DFT results

[transition-state theory with Eckart tunneling on ωB97M-V//ωB97X-D3(BJ)] gas-phase protolysis Ir(Me-amd)(CO)2 + N2H4 → Ir(NH2NH)(CO)2 + HMe-amd, HMe-amd: N,N'-dimethylacetamidine, Me-amd: N,N'-dimethylacetamidinate (remark: this method missed its lab check on rates; overstated, as the saddle lies below the reactants): log₁₀[k∞(100 °C)/(cm³ molec⁻¹ s⁻¹)] = -16.9, log₁₀[k∞(200 °C)/(cm³ molec⁻¹ s⁻¹)] = -15.1, log₁₀[k∞(300 °C)/(cm³ molec⁻¹ s⁻¹)] = -14.4, log₁₀[k∞(400 °C)/(cm³ molec⁻¹ s⁻¹)] = -14.3
[transition-state theory with Eckart tunneling on r²SCAN-D4//ωB97X-D3(BJ)] gas-phase ligand-exchange reaction MoO₂Br₂ + Zn(C₂H₅)₂ → MoO₂(C₂H₅)Br + Zn(C₂H₅)Br (remark: not checked against measurements): log₁₀[k∞(100 °C)/(cm³ molec⁻¹ s⁻¹)] = -16.2, log₁₀[k∞(200 °C)/(cm³ molec⁻¹ s⁻¹)] = -16.2, log₁₀[k∞(300 °C)/(cm³ molec⁻¹ s⁻¹)] = -16.2, log₁₀[k∞(400 °C)/(cm³ molec⁻¹ s⁻¹)] = -16.1